Calculated properties

| Formula | Case | Theory | Distance from F to its nearest bonded neighbor at the lowest-energy domain-wall site [angstrom] | net atomic charge of F from Bader analysis, most stable site at the DW [e] | Shortest bond length of F in the energetically favoured domain [angstrom] | net atomic charge of F from Bader analysis, preferred domain [e] |
|---|---|---|---|---|---|---|
| substitutional fluorine at the O site in the 180° polarization domain wall lying on (010) in Pca2_1 Hf0.5Zr0.5O2 | with the tetragonal pattern reversed and the polar layers in register, which is locally Pbca, cations ordered in planes that alternate along c, charge +1, defect at (0.25, 0.25, 0.25) of the non-polar parent's cell, 4-fold O site, one defect per 53 Å² of wall | r²SCAN+rVV10 | 2.17 | -0.82 | 2.17 | -0.82 |